{"compound": "Ca2MgPd4As3", "space_group": "No. 115", "method": "r²SCAN", "colour CIELAB (L*)": 74, "colour CIELAB (a*)": -2, "colour CIELAB (b*)": 13, "colour CIELAB (C*)": 13}
{"compound": "C10H12Br2O2", "space_group": "No. 2", "method": "HSE06", "calculated least direct gap [eV]": 3.26, "calculated band gap with spin-orbit coupling [eV]": 3.26}
{"compound": "AgSeF6", "space_group": "No. 225", "method": "r²SCAN", "daylight through a 10 nm film [%]": 97, "mean interband ε2 from 800 to 2500 nm": 1.5}
{"compound": "Zr2MnAu", "space_group": "P4/mmm", "method": "r²SCAN", "net moment [μB/atom]": 0.47}
{"compound": "Sr2HoCu2GaO7", "space_group": "No. 46", "method": "r2SCAN+U", "remark": "4f levels left out", "energy above hull [meV/atom]": 0.0, "density [g/cm³]": 6.43, "net moment without 4f moments [μB per formula unit]": 0.00}
{"compound": "C12H14CuN4O5", "space_group": "No. 5", "method": "r2SCAN+rVV10 shifted to the HSE06 gap", "refractive index at 589 nm (at 11° from c)": 1.66, "refractive index at 589 nm (along b)": 1.76, "refractive index at 589 nm (at 28° from a)": 1.92}
{"compound": "Ag4SbSe5", "space_group": "I4/m", "method": "r²SCAN", "remark": "metallic, and in good metals electrons carry most of the heat", "bulk over shear modulus": 2.91, "longitudinal sound speed [km/s]": 3.72, "transverse sound speed [km/s]": 1.80, "mean sound speed [km/s]": 2.03, "Debye temperature [K]": 216, "minimum lattice thermal conductivity [W/(m K)]": 0.52}
{"compound": "Zr5Zn4Ga", "space_group": "No. 123", "method": "r²SCAN", "mean Bader charge (Zr) [e]": 1.08, "mean Bader charge (Zn) [e]": -1.07, "mean Bader charge (Ga) [e]": -1.14}
{"compound": "Fe2CoGaN", "space_group": "No. 123", "method": "r²SCAN", "nearest neighbours (Fe–N) [Å]": 1.88, "nearest neighbours (Co–N) [Å]": 1.90, "nearest neighbours (Co–Ga) [Å]": 2.66}
{"compound": "Ba8RhAu3", "space_group": "No. 21", "method": "r²SCAN", "mean Bader charge (Ba) [e]": 0.84, "mean Bader charge (Rh) [e]": -1.90, "mean Bader charge (Au) [e]": -1.61}
{"compound": "ZnGa2TeS3", "space_group": "No. 1", "method": "r²SCAN", "gap slope with pressure [meV/GPa]": 73.9, "calculated gap slope with log volume [eV]": -3.46, "calculated least direct gap slope with log volume [eV]": -3.46, "hydrostatic bulk modulus [GPa]": 46.8}
{"compound": "Cs2VSeS2", "space_group": "No. 12", "method": "r2SCAN+rVV10 shifted to the HSE06 gap", "calculated onset above band gap [eV]": 0.15, "onset of direct absorption at 10 per μm [eV]": 3.32, "direct absorption at 589 nm [per μm]": 0.00, "efficiency of an ideal solar cell 0.5 μm thick by direct absorption [%]": 11.5}